formula	symmetry	case	method	remark	electronic density of states near the Fermi level (within about 0.4 eV) [states/eV per atom]
tetragonal Al3Ru2	I4/mmm, No. 139	As_Al (next to 6 Al and 8 Ru), 16.7% As	r2SCAN	doubtful: the average over energy may be far from the value at the Fermi level itself, and can even change the other way	0.303